DFT results

| Crystal | Case | Functional | Result |
|---|---|---|---|
| the transition state of the gas-phase reaction Ru(C2H5)Cp(CO)2 + cyclo[CH2SiH2CH2SiH2] → Ru(CH2SiH2CH2SiH2CH2CH3)Cp(CO)2 | singlet path, step 1 of 2; second reactant: a molecular model of a carbosilane ring of two Si; surface modeled: a low-k organosilicate | ωB97X-D3(BJ) | Si-C bond distance (bond that forms during the reaction) 3.20 angstrom; silicon-carbon bond order from Mayer analysis for the bond that the reaction forms 0.02 |
| gaseous SiMe2(OSiMe3) | name: dimethyl(trimethylsiloxo)silicon | ωB97X-D3(BJ) | distance from central Si to ligand C 1.880 angstrom; distance from central Si to ligand O 1.645 angstrom; C-Si-C angle (at the central atom) 110 degrees; smallest C-Si-O angle (at the central atom) 108 degrees; largest C-Si-O angle (at the central atom) 110 degrees |